Calculations on bis(acetylacetonato)dicarbonylruthenium adsorbed on a full inhibitor layer of bis(dimethylamino)dimethylsilane (bound by SiMe2(NMe2)2 + H* → SiC4H12N* + C2H7N; 0.7 per nm²) on methylated amorphous SiO2 (a model of SiOCH), with 2.8 Si-CH3 and 1.4 OH per nm² (1.45 nm² cell) with r2SCAN+rVV10 (remark: not checked against measurements; one patch of a glass that a learned potential made; the slab may have a lower form) yield a molecular adsorption energy (negative if bound) of -0.82 eV.
Calculations on MoO2Cl2 adsorbed on a full inhibitor layer of butanal (bound by butanal → C4H7O* + ½ H2; 5.6 per nm²), less one molecule per cell, on clean TiN(100) surface (1.78 nm² supercell) with optB88-vdW//r2SCAN+rVV10 (remark: not checked against measurements) yield a molecular adsorption energy (negative if bound) of -1.86 eV.
With HSE06-D3(BJ)//r2SCAN+rVV10, we obtain for MoO2Cl2 adsorbed on unpassivated a-HfO2 slab without adsorbates (1.19 nm² supercell) (remark: not checked against measurements; one patch of a glass that a learned potential made) a molecular adsorption energy (negative if bound) of -3.23 eV.
With optB88-vdW//r2SCAN+rVV10, we obtain for (1-ethyl-1,4-cyclohexadiene)(ethylbenzene)ruthenium adsorbed on a full inhibitor layer of bis(dimethylamino)dimethylsilane (bound by SiMe2(NMe2)2 → SiC6H17N2* + ½ H2; 1.9 per nm²) on bare Ru(0001) (1.57 nm² cell) (remark: not checked against measurements) a molecular adsorption energy (negative if bound) of -0.98 eV.
With r2SCAN+rVV10, we obtain for H2 adsorbed on NH2/NH-terminated amorphous Si3N4 (4.3 and 4.3 groups/nm², respectively) following the adsorption step Mo(cht)(CO)3 → Mo(cht)(CO)2* + CO (1.16 nm² supercell) (remark: not checked against measurements; one patch of a glass that a learned potential made; the slab has a lower form) a molecular adsorption energy (negative if bound) of -0.08 eV.
With r2SCAN+rVV10, we obtain for MoCl5 adsorbed on a full inhibitor layer of 1-hexene (bound by BuCHCH2 → C6H11* + ½ H2; 3.4 per nm²), less one molecule per cell, on bare W(110) (1.48 nm² cell) (remark: not checked against measurements) a molecular adsorption energy (negative if bound) of -2.72 eV.
With r2SCAN+rVV10, we obtain for tetrakis(dimethylamido)hafnium adsorbed on a full inhibitor layer of butylphosphonic acid (bound by BuPO3H2 + OH* → PC4H10O3* + H2O; 5.4 per nm²), less one molecule per cell, on non-crystalline Al2O3 with 7.2 surface OH groups per square nanometer (1.11 nm² supercell) (remark: not checked against measurements; one patch of a glass that a learned potential made; the reference layer relaxed to a lower form; the slab has a lower form) a molecular adsorption energy (negative if bound) of -0.91 eV.